Simulation summary

vdW-DF-cx predicts that chromium diselenide (P$\bar{3}$m1) has a mass density of 6.02 g/cm^3, an E$_{hull}$ (compound itself excluded from the hull) of 44 meV atom⁻¹ and a density of states at the Fermi level of 0.29 per eV per atom.
r²SCAN gives D019 GaTi$_{3}$ a mass density of 5.46 g/cm^3, an atomisation energy per atom of 4.57 eV/atom and a density of states at the Fermi level of 0.424 per eV per atom.
r2SCAN+rVV10 predicts that Ge$_{2}$InSb (I$\bar{4}$2d) has a mass density of 5.51 g/cm^3, an E$_{hull}$ (compound itself excluded from the hull) of 177 meV atom⁻¹, an atomisation energy per atom of 3.31 eV/atom and a density of states at the Fermi level of 0.01 per eV per atom.
r²SCAN predicts that LaAu2Si2 (I4/mmm) has a mass density of 9.99 g/cm^3, an E$_{hull}$ (compound itself excluded from the hull) of -33 meV atom⁻¹, an atomisation energy per atom of 4.72 eV/atom and a density of states at the Fermi level of 0.26 per eV per atom.